Computed values

With r2SCAN ΔSCF on r2SCAN+rVV10 geometries, we obtain for a surface N atom (bonded to 2 Si, and to Si of the adsorbate; 0.2 Å below the adsorbate-free surface's top heavy atom) beside reacted SiH2(NHtBu)2 (split into C8H19N2Si (on N and Si), H (on Si) and 2 × H (on N)) on bare β-Si3N4(0001) (coverage 0.67 per nm²) (remark: its lab check passed, but had no case like this; the surface is metastable, as it has a lower form; other products may be lower) a N 1s core ionization energy (relative to the vacuum level of the surface with no adsorbate, calibrated using one experimental peak) of 402.64 eV, a ΔEB(N 1s) relative to the substrate line of 0.00 eV, an initial-state term of ΔEB(N 1s) relative to the substrate line of 0.17 eV and a N 1s core-level shift from the substrate line (final-state part only) of -0.17 eV.